- WMoSeS3 (P3m1): HSE06 + SOC Sc (undoped, 600 K) 1122 μV K⁻¹, Sc (undoped, 900 K) 789 μV K⁻¹
- CaAgSeF (P4/nmm): HSE06 + SOC intrinsic Seebeck coefficient at 900 K -566 μV K⁻¹